Crystal  Symmetry  Case  Method  Calculated bandgap [eV]  expt.
CsLiS  P63/mmc  (11-20) surface, 8.5 Å film  DFT (PBE)  2.07  -
aluminum antimonide (110)  -  thickness t = 11.0 Å  HSE06@PBE  1.12  bulk AlSb (F-43m): band gap 1.65 eV (indirect)
Pb5Sb (10-10)  R32, rhombohedral  thickness t = 5.2 Å  DFT (PBEsol)  0.00  -
low cristobalite (silica)  -  (001) surface, thickness t = 5.3 Å  HSE06@PBE  5.26  bulk SiO2 (phase not stated): band gap 9.0 eV (indirect)
AuI  P42/ncm  sheet, 3 layers  HSEsol  2.25  -
SrCaTi2O6  I-42m, tetragonal  -  PBE0  4.36  -
In3NAs2 (11-20)  P3m1, trigonal  thickness t = 4.0 Å  DFT (LDA)  1.45  -
aluminum nitride  Fm-3m, cubic  -  DFT (PBE)  4.36  AlN (phase not stated): band gap 6.2 eV (298 K, second group's measurement, ±0.1 eV, optical absorption)
SiGe (010)  Cm, monoclinic  4.0 Å layer with hydrogen surface passivation  BLYP  2.13  Si0.5Ge0.5 (alloy, amorphous): optical gap 1.45 eV (film, hydrogenated a-Si,Ge:H, about 50 at.% Ge, glow discharge, Tauc plot)
Ni3Sn3Bi (010)  Cm, monoclinic  thickness t = 4.1 Å  DFT (r2SCAN)  0.00  -
NbWMoC3  Amm2  (010) surface, 8.9 Å film  DFT (PBE)  0.00  -
Ge2Sb2Se2S3  Cm  -  DFT (LDA)  0.00  -